## low-cristobalite SiO₂ (101) facet terminated by single silanols at 4.9/nm², C atom (in C4H12NOSi; bonded to 2 H, N and C; one of 2 alike) of the adsorbed product of the step O-SiH2(NEt2)* + N2O → O-SiH(NEt2)(OH)* + N2 (earlier: SiH2(NEt2)2 binds at O-H and loses NEt2 as HNEt2), adsorbed at a surface density of 0.61 × 10¹⁴ per cm²
PBEsol ΔSCF on r²SCAN+rVV10 geometries results
remark: not checked against measurements; the product may have lower forms
core-level C 1s binding-energy shift (relative to C bonded to 2 H, N and C in gaseous SiH2(NEt2)2): -0.23 eV